DFT results

Task: estimate the DFT-r2SCAN result for MgY2Zn4 (C2/m).
Answer: average distance between Zn and its 5 nearest neighbours 2.685 Å